DFT results

Crystal; Case; measured; Functional; Calculated energy band gap [eV]
gallium monophosphide (GaP); r2SCAN-optimized structure; band gap = 2.25 eV (p-type); mBJ; 2.28